DFT results

Li-Mg-Ag compound LiMg$_2$Ag$_3$ (P-3m1) by LDA -> calculated band gap 0.00 eV
cubic strontium fluoride by PBEsol+D3(BJ) -> calculated band gap 6.98 eV
YAlN2 (P3m1) by PBEsol -> static dielectric constant 12.4
O3-NaScO$_2$ (R-3m) by PBEsol -> bulk modulus 111 GPa